Computed values

| Compound | Symmetry | System | Theory | Remark | Result |
|---|---|---|---|---|---|
| BiSb3Se4Te2 | No. 6 | - | TPSS | - | hole effective mass m_h* harmonically averaged over directions 0.123 m_e |
| ordered Cd0.5Zn0.5WO4 | No. 3 | - | PBE | doubtful | hole effective mass m_h* harmonically averaged over directions 2.232 m_e |
| ordered MoSe0.5Te1.5 | No. 156 | +2.4% equibiaxial strain in (0001), other strain components zero | rev-vdW-DF2 | - | hole effective mass m_h* harmonically averaged over directions 1.302 m_e; E_strain 13.49 meV/atom; avg. in-plane stress (+ = tension) 3.687 GPa |
| PbMg5S3Se3 | No. 8 | at 8 GPa | r2SCAN | - | hole effective mass m_h* harmonically averaged over directions 0.836 m_e |
| ordered In0.2Ga0.8As | No. 119 | -3% equibiaxial strain in (110), other strain components zero | PBEsol | - | hole effective mass m_h* harmonically averaged over directions 0.081 m_e; E_strain 22.27 meV/atom; avg. in-plane stress (+ = tension) -5.218 GPa |
| TaSbO5 | Pm | -1.6% biaxial strain in the (100) plane | PBE | - | hole effective mass m_h* harmonically averaged over directions 1.866 m_e |
| ordered Si0.5Ge0.5O2 | No. 4 | biaxial ε_∥ = +1.5%, (001) plane | PW91 | doubtful | hole effective mass m_h* harmonically averaged over directions 3.008 m_e |
| LiAsSe2 | No. 8 | - | PBE | doubtful | hole effective mass m_h* harmonically averaged over directions 0.266 m_e |
| ordered Sc0.375In0.25Al0.375N | No. 12 | +1.12% shear deformation between [100] and [010] | PBEsol | doubtful: the differences between the cells may be largely numerical noise or rounding | hole effective mass m_h* harmonically averaged over directions 0.500 m_e |
| TaNbO5 | No. 11 | +1.12% shear deformation between [010] and [100] | PBE | - | hole effective mass m_h* harmonically averaged over directions 2.485 m_e; E_strain 0.307 meV/atom; shear stress τ 0.617 GPa |
| TiGe3O8 | No. 12 | biaxial ε_∥ = +1%, (010) plane | r2SCAN | - | hole effective mass m_h* harmonically averaged over directions 1.495 m_e; E_strain 2.092 meV/atom; avg. in-plane stress (+ = tension) 3.846 GPa |
| alpha-TiNBr | Pmmn | +0.75% biaxial strain in the (001) plane | LDA+U | doubtful | hole effective mass m_h* harmonically averaged over directions 0.358 m_e |